formula & symmetry & functional & result \\
\hline
monoclinic Cu(HSeO$_3$)$_2$·2H$_2$O & P2$_1$/c & r2SCAN+rVV10 & minimum H–O interatomic distance 0.98 Å; minimum Se–O interatomic distance 1.69 Å; minimum Cu–O interatomic distance 1.93 Å \\
Na2CdTiO4 & I-4 & r2SCAN & minimum Ti–O interatomic distance 1.83 Å; minimum Cd–O interatomic distance 2.18 Å; minimum Na–O interatomic distance 2.28 Å \\
YbYGe2O7 & C2 & r2SCAN & minimum Ge–O interatomic distance 1.74 Å; minimum Yb–O interatomic distance 2.21 Å; minimum Y–O interatomic distance 2.24 Å \\
tetragonal Cu$_2$HgO & I4$_1$/amd & r2SCAN & minimum Cu–O interatomic distance 1.83 Å; minimum Cu–Hg interatomic distance 3.18 Å \\
monoclinic Ti$_8$Sn$_2$Bi & C2/m & r2SCAN & nearest-neighbour Ti–Ti distance 2.77 Å; minimum Ti–Sn interatomic distance 2.79 Å; minimum Ti–Bi interatomic distance 2.85 Å \\
monoclinic RbUO$_3$Br & P2$_1$/m & r2SCAN & minimum U–O interatomic distance 1.81 Å; minimum Rb–O interatomic distance 2.83 Å; minimum O–Br interatomic distance 3.09 Å \\
rhombohedral LaRh$_4$Se$_8$ & R$\bar{3}$m & r2SCAN & minimum Rh–Se interatomic distance 2.46 Å; minimum La–Se interatomic distance 2.92 Å \\
hexagonal TaMoIr$_6$ & P$\bar{6}$m2 & r2SCAN & nearest-neighbour Ir–Ir distance 2.70 Å; minimum Mo–Ir interatomic distance 2.72 Å; minimum Ta–Ir interatomic distance 2.74 Å \\